Simulation summary

Formula & Symmetry & Case & observed & Functional & Remark & Result \\
\hline
AlB2-type titanium diboride & - & -0.75% strain applied along the [11$\bar{2}$0] axis & unstrained TiB2 (P6/mmm): band gap = 0 eV (a metal, no gap) & HSE06 & - & computed band gap 0.00 eV \\
PtSr$_{2}$Se & No. 166 & - & - & PBEsol & doubtful & direction-averaged optical dielectric constant 8.512; mean κ$_{lat}$ (T = 300 K) 2.624 W/(m·K); 300 K lattice thermal conductivity (LTC) transverse to the c axis 2.562 W/(m·K); lattice thermal conductivity κ$_{L}$ along c at 300 K 2.749 W/(m·K); average κ$_{L}$ at 300 K (isotopically pure) 2.641 W/(m·K); n$_{avg}$ (long-wavelength limit, mean over directions) 2.918 \\
SrH2S2 & P-3m1 & - & - & vdW-DF3-opt2 & - & computed band gap 3.26 eV \\
cubic perovskite NbBaO$_{3}$ & No. 221 & - & - & PBEsol & - & electronic DOS in a window of about ±0.4 eV centered on the Fermi energy 0.245 states/eV per atom \\
ZnPd2Al4 & Cmmm & - & - & PET-OMat-S (machine-learned potential) & - & lowest zone-centre optic mode frequency (negative when imaginary) 94.77 cm-1 \\
TiZr$_{2}$HfO$_{8}$ & No. 111 & (100) biaxial strain, ε = +1% & - & r2SCAN & - & computed E$_{g}$^dir 3.889 eV \\
PdZrTiHf & No. 99 & - & - & r2SCAN & - & volume per atom 19.0 Å³ per atom \\
CsTiO6Cl & P312 & - & - & r2SCAN & - & volume per atom 15.4 Å³ per atom \\